First-principles data

formula, space group, method, average volume per atom [Å³/atom]
Sc3GaO, Pm-3m, DFT (r2SCAN), 16.3